DFT results

Sc₂AuSi₃ (P6̄m2) was studied in PET-MAD-S 1.6 (machine-learned potential) (remark: doubtful: it relaxed to a cell whose proportions differ from the given one's by over 8%; without LO-TO splitting), where its maximum zone-center phonon frequency (no LO-TO splitting) equals 382 cm^-1.

Within r2SCAN, TiBi₂ScO₆ (R3) is found to have a volume per atom of 12.9 Å³/atom.

Within PBEsol+DMFT, cubic perovskite BaFeO₃ (uniaxially strained by +1.2% along [001]) is found to have a largest lasting magnetic moment of any d shell in the paramagnetic regime of 3.814 μ_B and a maximum instantaneous local moment of a d shell of 3.969 μ_B.

Sr₄Te₃ (R3̄m) was studied in GAM, where its enthalpy of formation equals -1.12 eV/atom.